DFT results

compound & space group & case & theory & remark & result \\
\hline
h-BN & P63/mmc & Al on B's site next to N on B's site, at the measured lattice, charge +2 & r2SCAN & - & q$_{Bader}$(N) for one atom 1.0 Å from the defect center -1.02 e; Bader charge of one N atom 1.8 Å from the defect center (lower value of the 2 types at that distance) -2.21 e; Bader charge on a single N atom at 1.8 Å from the defect centre, the higher of 2 distinct values there 0.07 e; q$_{Bader}$(N) for one atom 2.2 Å from the defect center -1.13 e; q$_{Bader}$(B) for one atom 2.2 Å from the defect center 2.21 e; q$_{Bader}$(B) for one atom 2.3 Å from the defect center 2.21 e \\
F-terminated amorphous SiO$_2$ (4.1 F nm⁻²) & - & N atom (bonded to 2 H and C, and to Si of the surface; donating an H bond to O) of intact adsorbed (3-aminopropyl)triethoxysilane, at a coverage of 0.69/nm² & r²SCAN on r²SCAN+rVV10 geometries & one small patch, and a learned potential made the glass; the surface is metastable, as it has a lower form & ground-state q$_{Bader}$(N) -1.30 e; Bader charge on core-ionised N, counting the hole's positive charge -1.29 e; Bader electrons gained by the adsorbate upon core-hole creation (overestimates the charge transfer) 0.14 \\
Ru(0001) with 1 ML of H in fcc sites & - & N atom (bonded to 2 C and Si; N-C 1.48 Å, N-Si 1.77 Å) of intact adsorbed SiH2(NEt2)2, at a coverage of 0.63/nm² & r²SCAN on r²SCAN+rVV10 geometries & at best metastable, as a reacted form is lower & ground-state q$_{Bader}$(N) -1.46 e; Bader charge on core-ionised N, counting the hole's positive charge -1.31 e; Bader electrons gained by the adsorbate upon core-hole creation (overestimates the charge transfer) 0.59 \\
pristine AlN (10$\bar{1}$0) facet & - & N atom (in C2H6N; bonded to 2 C, and to 2 Al of the surface) of reacted Ta(NMe2)5 (split into C8H24N4Ta (on Al and N) and C2H6N (on Al)), at a coverage of 0.59/nm² & r²SCAN on r²SCAN+rVV10 geometries & other products may be lower & ground-state q$_{Bader}$(N) -1.49 e; Bader charge on core-ionised N, counting the hole's positive charge -1.31 e; Bader electrons gained by the adsorbate upon core-hole creation (overestimates the charge transfer) 0.19 \\